Simulation summary

compound, symmetry, case, functional, remark, defect formation enthalpy ΔHf [eV]
Ta6Nb5, C2/m, "neutral Nb vacancy (next to 3 Nb and 5 Ta), 33-atom cell, Ta-rich", PET-OMAD-S (machine-learned potential), -, 2.84
CdIn2SiAs4, I-42m, "neutral In-on-Si antisite, 32-atom cell, from the pure elements", r2SCAN+SOC, doubtful: it includes the strain energy of another functional's geometry, 0.45
ordered Sc0.125In0.75Ga0.125N, Pm, "neutral In self-interstitial, 32-atom cell, from the pure elements", r2SCAN meta-GGA, doubtful: it includes the strain energy of another functional's geometry, 6.65
MgLa2Ni4Ge3, P-4m2, "neutral antisite Ni on the La sublattice, 30-atom cell, from the pure elements", BEEF-vdW, doubtful: it includes the strain energy of another functional's geometry, 3.52
BaSrNCl, R3m, "neutral O interstitial, 28-atom cell, from the pure elements", DFT-LDA, doubtful: it includes the strain energy of another functional's geometry, -3.39
WFe4Zn, F-43m, "neutral antisite Fe on the Zn sublattice, 24-atom cell, from the pure elements", r2SCAN meta-GGA, -, -0.16
NaZr2AsTe2, R-3m, "neutral Te self-interstitial, 24-atom cell, from the pure elements", SevenNet-0 (machine-learned potential), -, 1.49
ScGa3Al3N7, Cm, "neutral H interstitial, 42-atom cell, from the pure elements", DFT-LDA, doubtful: it includes the strain energy of another functional's geometry, 1.77
Pt3Ni5GeSi3, Pm, "neutral antisite Ge on the Si sublattice (next to 6 Ni and 3 Pt), 24-atom cell, from the pure elements", DFT-LDA, doubtful: it includes the strain energy of another functional's geometry, 0.84
ordered Ba0.5Sr0.5MgSi, P4mm, "neutral vacancy on the Ba sublattice, 24-atom cell, from the pure elements", DFT-LDA, doubtful: it includes the strain energy of another functional's geometry, 3.17
H3CuZnO3Cl, P21/m, "neutral vacancy on the O sublattice (site 1 of 2), 36-atom cell, from the pure elements", HSE06 hybrid DFT, doubtful: it includes the strain energy of another functional's geometry, 3.81
Ti5Se8, C2/m, "neutral vacancy on the Ti sublattice (site 2 of 3), 26-atom cell, Se-rich", rev-vdW-DF2, doubtful: it includes the strain energy of another functional's geometry, 0.07
Rh3NiAl4, P4/mmm, "neutral antisite Rh on the Al sublattice (8-fold site), 32-atom cell, from the pure elements", GGA-PBEsol, -, 2.97
Hf3Co8Cu, R3m, "neutral vacancy on the Co sublattice (site 4 of 4), 36-atom cell, from the pure elements", MACE-MPA-0 (machine-learned potential), -, 1.58
In2Al5P3Sb4, Cm, "neutral vacancy on the Sb sublattice (site 2 of 4), 42-atom cell, from the pure elements", HSE06 hybrid DFT, doubtful: it includes the strain energy of another functional's geometry, 3.87
MgCu9In2, C2/m, "neutral antisite In on the Cu sublattice (site 3 of 3), 36-atom cell, from the pure elements", HSE06 hybrid DFT, doubtful: it includes the strain energy of another functional's geometry, 0.44
PtPdTe2Se2, Pc, "neutral antisite Pd on the Te sublattice (next to 1 Pd, 2 Pt and 1 Se), 24-atom cell, from the pure elements", HSE06 hybrid DFT, doubtful: it includes the strain energy of another functional's geometry, -0.21
IrAg8, I4/mmm, "neutral Ag vacancy (next to 11 Ag and 1 Ir), 27-atom cell, Ir-rich", PET-MAD-S 1.6 (machine-learned potential), -, 1.25
YSc3In2N6, P3m1, "neutral antisite Sc on the In sublattice (site 1 of 2), 48-atom cell, from the pure elements", PET-MAD-S 1.6 (machine-learned potential), -, -4.38
GaAl2P2As, Cm, "neutral vacancy on the P sublattice (next to 2 Al and 2 Ga), 36-atom cell, from the pure elements", HSE06 hybrid DFT, doubtful: it includes the strain energy of another functional's geometry, 4.27
K2GeCl6, I4/m, "neutral H interstitial, 36-atom cell, from the pure elements", r2SCAN meta-GGA, -, 0.88
Hf4AuC2S, P-6m2, "neutral Kr interstitial defect, 32-atom cell, from the pure elements", MS-B86bl, doubtful: it includes the strain energy of another functional's geometry, 7.51
HfRh2Co, P4/mmm, "neutral antisite Hf on the Co sublattice, 32-atom cell, from the pure elements", r2SCAN+rVV10, doubtful: it includes the strain energy of another functional's geometry, -1.16
KCaAs, P4/nmm, "neutral K interstitial, 24-atom cell, from the pure elements", GGA-PBEsol, -, 1.16
TiHfCN, P4/mmm, "neutral vacancy on the C sublattice, 32-atom cell, from the pure elements", GGA-PBEsol, -, 0.71
Li2UN2, P-3m1, "neutral Li vacancy, 30-atom cell, from the pure elements", HSE06 hybrid DFT, doubtful: it includes the strain energy of another functional's geometry, 0.23
RbNaSe, P4/nmm, "neutral antisite Na on the Rb sublattice, 24-atom cell, from the pure elements", HSE06 hybrid DFT, doubtful: it includes the strain energy of another functional's geometry, 0.54
Ti3Al, I4/mmm, "neutral vacancy on the Al sublattice, 36-atom cell, Ti-rich", r2SCAN+rVV10, -, 2.57
Nb4AuZnC2, P-6m2, "neutral vacancy on the Zn sublattice, 32-atom cell, from the pure elements", HSE06 hybrid DFT, doubtful: it includes the strain energy of another functional's geometry, 2.69
Y3AgGa12, P4/mmm, "neutral vacancy on the Ga sublattice (site 1 of 5), 32-atom cell, from the pure elements", r2SCAN meta-GGA, -, 0.73
ordered Cd0.25Zn0.75S0.5Se0.5, R3m, "neutral vacancy on the Cd sublattice, 32-atom cell, from the pure elements", r2SCAN meta-GGA, -, 3.98
Mg2SnSiN4, P2221, "neutral N vacancy (next to 1 Si), 32-atom cell, from the pure elements", GGA-PBEsol, -, 3.17